compound  space group  system  functional  remark  result
Ce3Ni4Si4  Immm, no. 71  -  DFT-r2SCAN  the magnetic order is undecided  net magnetization 0.00 μ_B/atom
SrGaGeH  P3m1, no. 156  face: (0 0 1)  r2SCAN, with faces that a learned potential relaxed and DFT didn't  -  energy of formation of a 5 nm nanocrystal based on surface slabs optimised with an ML potential instead of DFT -0.443 eV/atom
2H-BaMnO3  P63/mmc  -  r2SCAN+U  -  net magnetization 0.00 μ_B/atom
Mg2Ni2Al  I4/mmm, no. 139  -  DFT-PBEsol  -  cell volume per atom 14.5 Å^3/atom